Simulation summary

BiMo$_{2}$O$_{7}$(O$_{3}$) (space group P2$_{1}$/m) by r2SCAN+rVV10 → exfoliation energy 27.9 meV Å⁻², exfoliation energy per unit area without the van der Waals term 13.4 meV Å⁻²